Calculated properties

At the r2SCAN meta-GGA level, Li3Ni4MnO8 (P1) shows a volume per atom of 8.6 A^3/atom. According to r2SCAN meta-GGA, Be4Al5Mo3O16 (Pm) has a volume per atom of 9.1 A^3/atom.